| compound | space group | system | method | remark | highest phonon wavenumber at q = 0 (without LO–TO splitting) [1/cm] |
|---|---|---|---|---|---|
| rhombohedral BrClSr | R3̄m | on the lattice of BaClBr | r2SCAN | without LO-TO splitting | 155 |
| Ga4P2AsSb | P3m1 | - | GFN1-xTB (tight binding) | without LO-TO splitting | 333 |